Computed values

- WVS4 in P-6m2, No. 187: GGA-PBE net magnetic moment 0.13 μB/atom
- γ′-Co4N, ferromagnetic configuration: vdW-DF-cx net magnetic moment 1.23 μB/atom
- SnCoCu2Se4 in C2, No. 5, (001)-plane biaxial strain: +3%: LDA net magnetic moment 0.00 μB/atom
- SnHfAl2Cu2O8 in Imm2, No. 44: LDA net magnetic moment 0.02 μB/atom
- InMn2NaTe4 in I-42m, No. 121, +1.5% uniaxial strain parallel to [110]: GGA-PBE net magnetic moment 0.00 μB/atom
- In2Ni4MnLu in R-3m, No. 166, (0001)-plane biaxial strain: -0.8%: GGA-PBE net magnetic moment 0.53 μB/atom
- RuCo2Ni in P4/mmm: LAK net magnetic moment 1.56 μB/atom
- CuF2 in P42/mnm: LDA net magnetic moment 0.00 μB/atom
- CoNi2Cu in P2/m: r²SCAN net magnetic moment 0.79 μB/atom
- V2Li6O7 in C2/m, No. 12: PBE+U net magnetic moment 0.00 μB/atom
- Ni2FeBe in P4/mmm, No. 123: GGA-PBEsol net magnetic moment 0.78 μB/atom
- GdZn3As3 in Pnma: PBE+U net magnetic moment 1.00 μB/atom
- defect chalcopyrite Ga2MnS4, ferromagnetic (110) sheets with alternating magnetization: GGA-PBE net magnetic moment 0.00 μB/atom
- SrCo9Sn2 in P4/mbm: GGA-PBE net magnetic moment 1.02 μB/atom
- Fe2PCl in P4mm, +2% uniaxial strain along [110], other dimensions held: LDA net magnetic moment 1.06 μB/atom
- L12-ordered PdFe3: r²SCAN net magnetic moment 2.30 μB/atom
- Co3ZnN in Pm-3m: r²SCAN net magnetic moment 0.73 μB/atom
- NiZnGe2O6 in C2/c: PBE+U net magnetic moment 0.20 μB/atom
- B2 MnNi in Pm-3m, No. 221: WC net magnetic moment 2.16 μB/atom
- RuTiSrBaO6 in P4mm, No. 99, (110) biaxial strain, ε_∥ = -2.25%, ε_⊥ = 0: GGA-PBE (remark: doubtful) net magnetic moment 0.03 μB/atom
- La2TiBiO6 in R3, at 2 GPa: GGA-PBEsol net magnetic moment 0.10 μB/atom
- Pt2NiRu in P4/mmm, No. 123, in the unit cell of RuNiCu2: revPBE net magnetic moment 0.00 μB/atom
- ScFeGe in P-62m, +1% biaxial strain in the (10-10) plane: MS2 net magnetic moment 0.75 μB/atom
- SnIn2CuO6 in P-6m2, No. 187: r²SCAN net magnetic moment 0.13 μB/atom
- FeBi2ScO6 in R3, No. 146, (0001)-plane biaxial strain: -1%: GGA-PBE net magnetic moment 0.50 μB/atom
- NiFe in R-3m, +2% uniaxial strain along [11-20]: GGA-PBE net magnetic moment 1.55 μB/atom; vs measured: unstrained Fe0.5Ni0.5 (alloy, Fm-3m): saturation moment per atom 1.56 μB (single crystal, 300 K, disordered, volume magnetization)
- fcc Co: GGA-PBE net magnetic moment 1.71 μB/atom; vs measured: saturation moment per atom 1.7 μB (fcc, approximate value)
- Ru2Gd in Fd-3m, No. 227, (001)-plane biaxial strain: -2.4%: LDA net magnetic moment 2.26 μB/atom; vs measured: unstrained Ru2Gd (MgZn2 type, P63/mmc): saturation moment per atom 2.1 μB (0 K)
- AgEuSi2 in I41/amd, No. 141: PBE+U net magnetic moment 0.00 μB/atom
- γ′-Fe4C in Pm-3m, +2.4% uniaxial strain along [110]: SCAN net magnetic moment 2.09 μB/atom
- Mn2FeTe3 in R-3c, at 8 GPa: revPBE net magnetic moment 0.70 μB/atom
- Cr2Ti2O7 in C2/m: r²SCAN net magnetic moment 0.00 μB/atom